First-principles data

non-crystalline In-Zn oxide of metal composition In:Zn = 5:1, In atom (bonded to 6 O at 2.11 to 2.63 Å), defect-free, melt-quenched sample 5
functional: HSE06 on r²SCAN geometries
remark: such values missed their lab check, which had only other elements; a learned potential made the glass
C_Q (e²qQ/h) of ¹¹⁵In: 111 MHz

amorphous In-Ga-Zn oxide (In:Ga:Zn = 1:2:1), 18 In atoms, defect-free, quenched sample 8
functional: r2SCAN
remark: not checked against measurements; a learned potential made the glass
σ of the initial-state In 1s CLS over atoms: 0.30 eV
lowest initial-state In 1s core-level shift (CLS) with respect to the mean binding energy: -0.43 eV
highest initial-state In 1s binding energy minus the mean for the same atoms: 0.61 eV

α-cristobalite SiO2(101) with 4.9 single silanols per nm², band of the rock of CH3 bonded to C (the higher in wavenumber of 2 such; one mode per cell) at the reacting site after the step O-H* + Hf(MeCp)2Me(OMe) → O-Hf(MeCp)Me(OMe)* + MeCpH, 1.6 nm² cell
functional: PBEsol
remark: such values missed their lab check in r2SCAN+rVV10; the product may have lower forms
harmonic vibrational frequency: 999 1/cm

the aqueous cleavage of the Si-N bond of Si(NH2)3-NH2 (a cluster model of silicon nitride) by F⁻, 2 further explicit waters, etchant at 1 mol/L, associative path
functional: DLPNO-CCSD(T)/CBS//B3LYP-D4 plus ωB97M-V/SMD solvation
remark: this method missed its lab check
Gibbs free energy change from the separated reactants to the product complex at 25 °C: -6.3 kJ mol⁻¹